At the PBE+D3(BJ) level, an isolated sheet of CaMg2I6 (C2/m, no. 12) (1L nanosheet) shows a cleavage energy Ecl of 0.21 J/m².